Simulation summary

formula & symmetry & case & method & cubic forces at classical thermal displacements percent of harmonic & four phonon percent of heat carrying phonons scattering & tunnelling percent of conductivity \\
\hline
calcium oxide & - & T = 600 K & r²SCAN & 20 & 19 & 2 \\
MgCdTe2 & Pmc21 & at 300 K & r2SCAN+rVV10 & 24 & 25 & 1 \\
CoSb2O4 & P42/m & at 300 K & r2SCAN+U & 17 & 21 & 14 \\
Cd2P3Cl & C2/c & T = 300 K & r²SCAN & 17 & 23 & 6 \\
Ba2P2Se6 & P21/c & at 600 K & r2SCAN+rVV10 & 24 & 14 & 28 \\
PtFeSbO6 & P-31c & T = 600 K & r2SCAN+U & 17 & 7 & 10 \\
CaBa5Te6 & C2/m & T = 300 K & r2SCAN+rVV10 & 21 & 11 & 7 \\
Cd2OS & Cmc21 & T = 300 K & r²SCAN & 24 & 14 & 5 \\